Relaxed structures from a DFT study of Mg substituting for Ru at the Σ3 (111)[1-10] symmetric tilt grain boundary in CsCl-type RuAl

They can include metastable forms and reference structures, such as a clean host or a free molecule. Learned potentials proposed many of the starting structures, and made any amorphous part.

A periodic cell (56 Al, 1 Mg and 55 Ru atoms), relaxed in r2SCAN with the first 20 atoms held:
112
Lattice="8.4373 0 0 4.2186 7.3069 0 0 0 24.9677" pbc="T T T"
Al 4.219 1.218 0
Al 8.437 1.218 0
Al 6.328 4.871 0
Al 10.547 4.871 0
Ru 2.109 0 1.16
Ru 6.328 0 1.16
Ru 4.219 3.653 1.16
Ru 8.437 3.653 1.16
Al 2.109 2.436 1.958
Al 6.328 2.436 1.958
Al 4.219 6.089 1.958
Al 8.437 6.089 1.958
Al 2.109 2.436 23.01
Al 6.328 2.436 23.01
Al 4.219 6.089 23.01
Al 8.437 6.089 23.01
Ru 2.109 0 23.808
Ru 6.328 0 23.808
Ru 4.219 3.653 23.808
Ru 8.437 3.653 23.808
Ru 4.22 1.218 2.611
Ru 8.436 1.218 2.611
Ru 6.328 4.869 2.611
Ru 10.546 4.87 2.607
Al 4.218 3.652 3.748
Al 8.438 3.652 3.748
Al 6.328 7.305 3.736
Al 10.547 7.305 3.748
Ru 2.11 2.433 4.483
Ru 6.328 2.434 4.483
Ru 4.22 6.088 4.482
Ru 8.437 6.088 4.482
Al 4.224 1.22 5.349
Al 8.433 1.22 5.349
Al 6.328 4.865 5.349
Al 10.547 4.871 5.35
Ru 2.109 0 6.215
Ru 4.21 3.659 6.234
Ru 8.446 3.659 6.235
Ru 10.547 7.297 6.234
Al 2.11 2.432 7.113
Al 6.328 2.437 7.091
Al 4.224 6.093 7.112
Al 8.433 6.093 7.112
Ru 4.214 1.216 7.968
Ru 8.443 1.217 7.969
Ru 6.328 4.879 7.969
Ru 10.547 4.873 7.985
Al 2.109 0.002 8.679
Al 6.328 0.002 8.729
Al 4.218 3.656 8.729
Al 8.439 3.656 8.73
Ru 6.328 2.438 9.76
Ru 2.11 2.4 9.908
Ru 4.251 6.109 9.91
Ru 8.405 6.11 9.908
Al 4.312 1.272 10.454
Al 8.345 1.273 10.454
Al 6.329 4.767 10.455
Al 10.546 4.872 10.53
Mg 2.11 0.002 11.294
Ru 4.206 3.662 11.343
Ru 8.45 3.662 11.345
Ru 10.548 7.293 11.342
Al 6.328 2.438 12.429
Al 2.109 2.427 12.572
Al 4.23 6.098 12.575
Al 8.427 6.098 12.574
Ru 6.328 0.013 13.665
Ru 4.228 3.647 13.666
Ru 8.427 3.648 13.668
Ru 2.11 0.002 13.756
Al 4.21 1.212 14.444
Al 8.447 1.212 14.443
Al 6.327 4.884 14.444
Al 10.547 4.873 14.47
Ru 6.328 2.438 15.091
Ru 2.109 2.465 15.155
Ru 4.195 6.076 15.158
Ru 8.461 6.075 15.158
Al 2.109 0.001 16.247
Al 6.328 0.002 16.253
Al 4.219 3.655 16.253
Al 8.437 3.654 16.254
Ru 4.219 1.219 16.989
Ru 8.436 1.219 16.989
Ru 6.328 4.872 16.99
Ru 10.547 4.872 17.016
Al 6.328 2.436 17.85
Al 2.109 2.435 17.863
Al 4.22 6.091 17.863
Al 8.436 6.091 17.863
Ru 2.11 0 18.737
Ru 6.328 0.003 18.74
Ru 4.221 3.652 18.74
Ru 8.434 3.652 18.741
Al 4.218 1.216 19.616
Al 8.438 1.216 19.616
Al 6.328 4.871 19.617
Al 10.546 4.871 19.622
Ru 2.109 2.434 20.484
Ru 6.328 2.434 20.483
Ru 4.218 6.087 20.484
Ru 8.437 6.088 20.484
Al 4.218 3.652 21.225
Al 8.438 3.652 21.225
Al 6.328 7.305 21.224
Al 10.546 7.305 21.225
Ru 4.219 1.217 22.354
Ru 8.437 1.217 22.354
Ru 6.328 4.871 22.354
Ru 10.547 4.87 22.356

A periodic cell (56 Al, 1 Mg and 55 Ru atoms), relaxed in r2SCAN with the first 20 atoms held:
112
Lattice="8.4373 0 0 4.2186 7.3069 0 0 0 24.9677" pbc="T T T"
Al 4.219 1.218 0
Al 8.437 1.218 0
Al 6.328 4.871 0
Al 10.547 4.871 0
Ru 2.109 0 1.16
Ru 6.328 0 1.16
Ru 4.219 3.653 1.16
Ru 8.437 3.653 1.16
Al 2.109 2.436 1.958
Al 6.328 2.436 1.958
Al 4.219 6.089 1.958
Al 8.437 6.089 1.958
Al 2.109 2.436 23.01
Al 6.328 2.436 23.01
Al 4.219 6.089 23.01
Al 8.437 6.089 23.01
Ru 2.109 0 23.808
Ru 6.328 0 23.808
Ru 4.219 3.653 23.808
Ru 8.437 3.653 23.808
Ru 4.222 1.214 2.605
Ru 8.433 1.214 2.604
Ru 6.328 4.87 2.613
Ru 10.547 4.875 2.605
Al 4.225 3.656 3.748
Al 8.431 3.655 3.748
Al 6.328 7.299 3.748
Al 10.547 7.306 3.759
Ru 2.11 2.434 4.447
Ru 6.328 2.423 4.492
Ru 4.209 6.094 4.493
Ru 8.447 6.094 4.492
Al 6.328 4.871 5.321
Al 4.216 1.219 5.368
Al 8.44 1.219 5.368
Al 10.547 4.868 5.368
Ru 4.223 3.655 6.232
Ru 8.433 3.655 6.231
Ru 6.329 7.303 6.232
Ru 6.328 0 6.261
Al 2.11 2.437 6.943
Al 6.328 2.411 7.121
Al 4.196 6.103 7.12
Al 8.46 6.102 7.12
Ru 6.328 4.873 7.917
Ru 4.166 1.249 8.054
Ru 8.49 1.25 8.053
Ru 10.546 4.812 8.053
Al 4.331 3.72 8.709
Al 8.325 3.721 8.708
Al 6.328 7.179 8.71
Al 6.328 0.002 8.798
Mg 2.11 2.436 9.743
Ru 6.329 2.452 9.822
Ru 4.232 6.082 9.821
Ru 8.425 6.082 9.822
Al 6.329 4.873 10.505
Al 4.308 1.167 10.634
Al 8.35 1.166 10.633
Al 10.547 4.973 10.632
Ru 2.111 0.056 11.306
Ru 4.172 3.627 11.305
Ru 8.487 3.625 11.304
Ru 6.329 0 11.442
Al 6.329 2.452 12.456
Al 4.231 6.086 12.456
Al 8.426 6.085 12.456
Al 2.11 2.439 12.567
Ru 4.236 3.664 13.649
Ru 8.42 3.664 13.648
Ru 6.327 7.289 13.649
Ru 6.328 0 13.754
Al 4.186 1.238 14.46
Al 8.469 1.238 14.46
Al 10.546 4.835 14.459
Al 6.328 4.872 14.458
Ru 6.327 2.413 15.103
Ru 4.197 6.103 15.102
Ru 8.458 6.103 15.103
Ru 2.109 2.437 15.172
Al 2.11 0.001 16.237
Al 4.219 3.656 16.236
Al 8.437 3.656 16.236
Al 6.328 0.003 16.295
Ru 4.219 1.219 16.996
Ru 8.438 1.219 16.996
Ru 6.328 4.872 16.976
Ru 10.547 4.873 16.995
Al 2.109 2.437 17.865
Al 6.328 2.439 17.854
Al 4.221 6.089 17.854
Al 8.435 6.089 17.854
Ru 4.221 3.655 18.731
Ru 8.435 3.655 18.732
Ru 6.328 7.306 18.732
Ru 6.328 0 18.751
Al 4.217 1.219 19.619
Al 8.439 1.218 19.619
Al 6.328 4.871 19.61
Al 10.547 4.868 19.618
Ru 2.109 2.435 20.485
Ru 6.328 2.435 20.483
Ru 4.219 6.088 20.483
Ru 8.437 6.088 20.483
Al 4.22 3.652 21.22
Al 8.437 3.652 21.22
Al 6.328 7.305 21.22
Al 10.547 7.306 21.23
Ru 4.218 1.217 22.355
Ru 8.438 1.217 22.355
Ru 6.328 4.871 22.355
Ru 10.547 4.87 22.355

A slab (56 Al, 1 Mg and 55 Ru atoms, net moment 6 μB), relaxed in r2SCAN with the first 20 atoms held:
112
Lattice="8.4373 0 0 4.2186 7.3069 0 0 0 36.33" pbc="T T F"
Al 2.105 2.441 15.773
Al 6.323 2.441 15.773
Al 4.214 6.095 15.773
Al 8.433 6.095 15.773
Ru 2.105 0.006 16.574
Ru 6.323 0.006 16.574
Ru 4.214 3.659 16.574
Ru 8.433 3.659 16.574
Al 4.214 1.224 17.731
Al 8.433 1.224 17.731
Al 6.323 4.877 17.731
Al 10.542 4.877 17.731
Ru 2.105 0.006 18.892
Ru 6.323 0.006 18.892
Ru 4.214 3.659 18.892
Ru 8.433 3.659 18.892
Al 2.105 2.441 19.678
Al 6.323 2.441 19.678
Al 4.214 6.095 19.678
Al 8.433 6.095 19.678
Mg 2.105 0.006 6.121
Ru 4.103 3.555 6.481
Ru 8.398 3.806 6.481
Ru 10.687 7.27 6.48
Al 10.542 4.878 7.241
Al 4.348 1.156 7.272
Al 8.424 1.373 7.272
Al 6.197 4.793 7.271
Ru 2.176 2.446 7.879
Ru 8.399 6.031 7.878
Ru 4.175 6.156 7.878
Ru 6.324 2.44 8.011
Al 2.104 0.007 8.959
Al 6.3 0.015 8.973
Al 8.435 3.635 8.973
Al 4.234 3.674 8.973
Ru 4.194 1.214 9.766
Ru 8.451 1.212 9.766
Ru 6.324 4.9 9.765
Ru 10.542 4.877 9.778
Al 2.105 2.441 10.614
Al 6.323 2.442 10.626
Al 4.214 6.096 10.614
Al 8.432 6.096 10.613
Ru 2.105 0.006 11.488
Ru 6.321 0.001 11.483
Ru 4.211 3.664 11.483
Ru 8.438 3.66 11.483
Al 4.215 1.226 12.384
Al 8.431 1.224 12.384
Al 6.324 4.875 12.384
Al 10.542 4.877 12.39
Ru 2.105 2.44 13.242
Ru 6.323 2.442 13.238
Ru 4.215 6.097 13.242
Ru 8.431 6.095 13.242
Al 2.104 0.006 13.983
Al 6.323 0.005 13.979
Al 4.214 3.66 13.978
Al 8.433 3.659 13.979
Ru 4.214 1.225 15.11
Ru 8.432 1.224 15.11
Ru 6.324 4.876 15.111
Ru 10.542 4.877 15.112
Ru 4.214 1.224 20.355
Ru 8.433 1.224 20.355
Ru 6.324 4.877 20.354
Ru 10.542 4.877 20.355
Al 2.105 0.005 21.483
Al 6.323 0.005 21.484
Al 4.214 3.659 21.484
Al 8.433 3.659 21.484
Ru 2.105 2.441 22.214
Ru 6.323 2.441 22.214
Ru 4.214 6.095 22.214
Ru 8.433 6.095 22.214
Al 4.214 1.224 23.081
Al 8.433 1.224 23.08
Al 6.323 4.877 23.08
Al 10.542 4.877 23.08
Ru 2.105 0.006 23.98
Ru 6.323 0.006 23.98
Ru 4.214 3.659 23.981
Ru 8.433 3.659 23.981
Al 2.105 2.441 24.809
Al 6.323 2.441 24.809
Al 4.214 6.094 24.809
Al 8.433 6.094 24.809
Ru 4.214 1.222 25.696
Ru 8.433 1.222 25.696
Ru 6.323 4.876 25.696
Ru 10.542 4.876 25.696
Al 2.105 0.004 26.571
Al 6.323 0.004 26.571
Al 4.214 3.658 26.571
Al 8.433 3.658 26.571
Ru 2.105 2.439 27.387
Ru 6.323 2.439 27.387
Ru 4.214 6.093 27.387
Ru 8.433 6.093 27.387
Al 4.214 1.222 28.251
Al 8.433 1.222 28.251
Al 6.323 4.876 28.251
Al 10.542 4.876 28.25
Ru 2.105 0.004 29.178
Ru 6.323 0.004 29.178
Ru 4.214 3.658 29.178
Ru 8.433 3.658 29.178
Al 2.105 2.438 29.837
Al 6.323 2.438 29.837
Al 4.214 6.092 29.837
Al 8.433 6.092 29.837

A slab (56 Al, 1 Mg and 55 Ru atoms, net moment 7.2 μB), relaxed in r2SCAN with the first 20 atoms held:
112
Lattice="8.4373 0 0 4.2186 7.3069 0 0 0 36.33" pbc="T T F"
Al 2.105 2.441 15.773
Al 6.323 2.441 15.773
Al 4.214 6.095 15.773
Al 8.433 6.095 15.773
Ru 2.105 0.006 16.574
Ru 6.323 0.006 16.574
Ru 4.214 3.659 16.574
Ru 8.433 3.659 16.574
Al 4.214 1.224 17.731
Al 8.433 1.224 17.731
Al 6.323 4.877 17.731
Al 10.542 4.877 17.731
Ru 2.105 0.006 18.892
Ru 6.323 0.006 18.892
Ru 4.214 3.659 18.892
Ru 8.433 3.659 18.892
Al 2.105 2.441 19.678
Al 6.323 2.441 19.678
Al 4.214 6.095 19.678
Al 8.433 6.095 19.678
Ru 4.214 3.659 6.302
Ru 2.163 0.079 6.538
Ru 8.337 3.672 6.536
Ru 10.58 7.222 6.537
Al 4.319 1.381 7.133
Al 10.626 4.706 7.132
Al 6.135 4.888 7.131
Al 8.434 1.224 7.153
Mg 8.433 6.095 7.778
Ru 2.1 2.35 7.93
Ru 6.407 2.482 7.929
Ru 4.138 6.146 7.928
Al 4.214 3.66 8.864
Al 2.015 0.003 9.007
Al 6.364 0.087 9.007
Al 8.484 3.584 9.006
Ru 4.203 1.21 9.73
Ru 6.342 4.875 9.729
Ru 10.537 4.894 9.73
Ru 8.433 1.224 9.783
Al 2.107 2.447 10.618
Al 6.318 2.442 10.618
Al 4.218 6.091 10.618
Al 8.433 6.096 10.722
Ru 2.108 0.003 11.487
Ru 6.32 0.004 11.487
Ru 4.214 3.66 11.46
Ru 8.434 3.664 11.487
Al 4.215 1.224 12.378
Al 8.433 1.224 12.39
Al 6.324 4.878 12.378
Al 10.541 4.877 12.379
Ru 2.111 2.444 13.236
Ru 6.319 2.446 13.236
Ru 4.213 6.088 13.236
Ru 8.433 6.095 13.267
Al 2.1 0.007 13.98
Al 6.327 0.009 13.981
Al 4.214 3.659 13.965
Al 8.434 3.654 13.98
Ru 4.214 1.228 15.117
Ru 8.433 1.224 15.106
Ru 6.32 4.875 15.118
Ru 10.546 4.875 15.118
Ru 4.214 1.224 20.356
Ru 8.433 1.224 20.354
Ru 6.323 4.877 20.355
Ru 10.542 4.877 20.355
Al 2.105 0.005 21.484
Al 6.323 0.005 21.484
Al 4.214 3.658 21.484
Al 8.433 3.659 21.484
Ru 2.105 2.441 22.214
Ru 6.324 2.441 22.214
Ru 4.214 6.095 22.214
Ru 8.433 6.095 22.214
Al 4.214 1.224 23.081
Al 8.433 1.223 23.08
Al 6.323 4.877 23.08
Al 10.542 4.877 23.081
Ru 2.105 0.006 23.981
Ru 6.323 0.006 23.98
Ru 4.214 3.659 23.981
Ru 8.433 3.659 23.981
Al 2.105 2.441 24.809
Al 6.323 2.441 24.809
Al 4.214 6.094 24.809
Al 8.433 6.094 24.809
Ru 4.214 1.222 25.696
Ru 8.433 1.222 25.696
Ru 6.323 4.876 25.696
Ru 10.542 4.876 25.696
Al 2.105 0.004 26.571
Al 6.323 0.004 26.571
Al 4.214 3.658 26.571
Al 8.433 3.658 26.571
Ru 2.105 2.439 27.387
Ru 6.323 2.439 27.387
Ru 4.214 6.093 27.387
Ru 8.433 6.093 27.387
Al 4.214 1.222 28.251
Al 8.433 1.222 28.251
Al 6.323 4.876 28.25
Al 10.542 4.876 28.25
Ru 2.105 0.004 29.177
Ru 6.323 0.004 29.177
Ru 4.214 3.658 29.178
Ru 8.433 3.658 29.177
Al 2.105 2.438 29.837
Al 6.323 2.438 29.837
Al 4.214 6.092 29.837
Al 8.433 6.091 29.837

A slab (56 Al and 56 Ru atoms, net moment 9 μB), relaxed in r2SCAN with the first 20 atoms held:
112
Lattice="8.4373 0 0 4.2186 7.3069 0 0 0 36.33" pbc="T T F"
Al 2.105 2.441 15.773
Al 6.323 2.441 15.773
Al 4.214 6.095 15.773
Al 8.433 6.095 15.773
Ru 2.105 0.006 16.574
Ru 6.323 0.006 16.574
Ru 4.214 3.659 16.574
Ru 8.433 3.659 16.574
Al 4.214 1.224 17.731
Al 8.433 1.224 17.731
Al 6.323 4.877 17.731
Al 10.542 4.877 17.731
Ru 2.105 0.006 18.892
Ru 6.323 0.006 18.892
Ru 4.214 3.659 18.892
Ru 8.433 3.659 18.892
Al 2.105 2.441 19.678
Al 6.323 2.441 19.678
Al 4.214 6.095 19.678
Al 8.433 6.095 19.678
Ru 2.103 0.004 6.541
Ru 4.101 3.541 6.476
Ru 8.387 3.815 6.475
Ru 10.702 7.272 6.476
Al 4.333 1.126 7.213
Al 8.457 1.376 7.215
Al 6.18 4.822 7.215
Al 10.541 4.875 7.244
Ru 2.201 2.423 7.898
Ru 8.37 6.023 7.897
Ru 4.182 6.187 7.897
Ru 6.324 2.442 7.971
Al 2.106 0.007 9.001
Al 6.286 0.012 8.967
Al 8.448 3.626 8.966
Al 4.237 3.691 8.968
Ru 4.207 1.227 9.765
Ru 8.434 1.217 9.766
Ru 6.329 4.882 9.765
Ru 10.542 4.878 9.764
Al 2.103 2.443 10.616
Al 6.324 2.442 10.62
Al 4.214 6.094 10.616
Al 8.434 6.097 10.615
Ru 2.105 0.006 11.492
Ru 6.322 0.003 11.48
Ru 4.213 3.662 11.48
Ru 8.436 3.66 11.479
Al 4.216 1.225 12.384
Al 8.431 1.226 12.384
Al 6.323 4.875 12.384
Al 10.542 4.878 12.386
Ru 2.106 2.441 13.242
Ru 6.324 2.442 13.241
Ru 4.214 6.097 13.242
Ru 8.431 6.094 13.241
Al 2.105 0.006 13.985
Al 6.322 0.006 13.978
Al 4.214 3.661 13.978
Al 8.434 3.659 13.978
Ru 4.214 1.225 15.11
Ru 8.432 1.224 15.11
Ru 6.324 4.877 15.11
Ru 10.542 4.878 15.111
Ru 4.214 1.224 20.355
Ru 8.433 1.224 20.354
Ru 6.323 4.877 20.354
Ru 10.542 4.877 20.355
Al 2.105 0.005 21.483
Al 6.323 0.005 21.484
Al 4.214 3.658 21.484
Al 8.433 3.659 21.484
Ru 2.105 2.441 22.214
Ru 6.323 2.441 22.214
Ru 4.214 6.095 22.214
Ru 8.433 6.095 22.214
Al 4.214 1.223 23.08
Al 8.433 1.223 23.08
Al 6.323 4.877 23.08
Al 10.542 4.877 23.08
Ru 2.105 0.006 23.98
Ru 6.323 0.006 23.98
Ru 4.214 3.659 23.98
Ru 8.433 3.659 23.98
Al 2.105 2.441 24.809
Al 6.323 2.441 24.809
Al 4.214 6.094 24.809
Al 8.433 6.094 24.809
Ru 4.214 1.222 25.696
Ru 8.433 1.222 25.696
Ru 6.323 4.876 25.696
Ru 10.542 4.876 25.696
Al 2.105 0.004 26.571
Al 6.323 0.004 26.571
Al 4.214 3.658 26.571
Al 8.433 3.658 26.571
Ru 2.105 2.439 27.387
Ru 6.323 2.439 27.387
Ru 4.214 6.093 27.387
Ru 8.433 6.093 27.387
Al 4.214 1.222 28.251
Al 8.433 1.222 28.251
Al 6.323 4.875 28.25
Al 10.542 4.875 28.25
Ru 2.105 0.004 29.177
Ru 6.323 0.004 29.177
Ru 4.214 3.657 29.177
Ru 8.433 3.657 29.177
Al 2.105 2.438 29.837
Al 6.323 2.438 29.837
Al 4.214 6.091 29.837
Al 8.433 6.091 29.837
